Task: estimate the DFT (LDA) result for Rb₂MoO₄ [Fd3̄m].
Answer: hole effective mass (harmonic mean over directions) 2.619 m0

Q: What does SevenNet-l3i5 (machine-learned potential) give for BiGaO₃ [R3̄c]?
A: The lowest Γ-point phonon frequency excluding acoustic modes (imaginary reported as negative) is -134.2 cm^-1.

Task: estimate the DFT (LDA) result for SbBN₂ [C2/m] (on the lattice of AlBN2).
Answer: DOS within ~0.2 eV of E_F 0.152 states/eV per atom

Q: What does DFT-PBEsol give for SnZn3O4 [P3m1] (at 2 GPa)?
A: The change in cell volume is -1.729 %.

Task: estimate the MACE-MPA-0 (machine-learned potential) result for Mg2SSe [P4/mmm] (-0.75% uniaxial strain along [110]).
Answer: ΔE vs. the undeformed cell 0.371 meV atom⁻¹ and uniaxial stress (+ tensile, − compressive) -0.832 GPa

Task: estimate the DFT-PBE result for VPtSi [F4̄3m].
Answer: formation energy per atom -0.45 eV/atom

Task: estimate the DFT (LDA) result for rhombohedral V₂O₃.
Answer: highest spin moment of any atom 1.087 μ_B
In the lab, V2O3 (R-3c) shows an ordered moment of 1.2 μB (for V).

Q: What does MACE-MPA-0 (machine-learned potential) give for Pb₅Zr₃Ti₂O₁₅ [R3m] (+2.4% biaxial strain in the (0001) plane)?
A: The cell volume per atom is 14.9 Å3/atom.

Task: estimate the SevenNet-0 (machine-learned potential) result for B2 MgAg [Pm-3m].
Answer: bulk modulus K 59 GPa
Experimentally, it has a bulk modulus of 65.5 GPa (beta', single crystal, 300 K, from single-crystal elastic constants).

Task: estimate the DFT-PBE result for Mg₂CdZn₂O₅ [R3m] (+2% uniaxial strain along [11-20], other dimensions held).
Answer: calculated E_g (direct) 0.689 eV

Task: estimate the SevenNet-l3i5 (machine-learned potential) result for BaHfO2S [P4/mmm] (at 3 GPa).
Answer: bulk modulus K 118 GPa

Task: estimate the GLLB-SC result for CaMg₂Sb₂ [P3̄m1] (+2.4% uniaxial strain along [1-100]) (remark: doubtful: the result may have an error that comes from the set-up or the analysis).
Answer: average electron effective mass 0.32 m0

Q: What does PET-MAD-S 1.6 (machine-learned potential) give for TaNb₄P₅ [P6̄m2] (-1% biaxial strain in the (0001) plane)?
A: The ΔE vs. the undeformed cell is 2.741 meV atom⁻¹ and the average in-plane stress (tensile positive) is -2.790 GPa.

Q: What does PET-MAD-S 1.6 (machine-learned potential) give for Sn₅C₄Ge [R3m]?
A: The C44 is 44.27 GPa.

Q: What does DFT-PBEsol give for LaAl₃C₃ [P6₃/mmc] (+1.2% biaxial strain in the (0001) plane)?
A: The cell volume per atom is 13.6 Å3/atom.

Task: estimate the DFT (LDA) result for Ti₃W₃Zn₄ [Amm2].
Answer: DOS within ~0.2 eV of E_F 0.948 states/eV per atom